{"formula": "Ti4BN3", "sg": "R-3m", "xc": "PET-OMAD-S (machine-learned potential)", "volume per atom [Å³/atom]": 10}
{"formula": "Mo₂RuNi", "sg": "Pmmm", "xc": "BLYP", "volume per atom [Å³/atom]": 15}
{"formula": "Bi2Ga2STe5", "sg": "R3m", "xc": "rVV10", "volume per atom [Å³/atom]": 31}
{"formula": "AuRhS₂", "sg": "R3̄m", "xc": "DFT-LDA", "volume per atom [Å³/atom]": 18}